Calculated properties

orthorhombic Sc₆Pd₅Si [#65] was studied in DFT (r2SCAN), where its dip position in the reflection spectrum equals 430 nm and its R at the reflectance dip equals 26 %.